tetragonal BeCN$_{2}$ (I$\bar{4}$m2) by DFT (LDA) => E$_{form}$ -0.64 eV atom⁻¹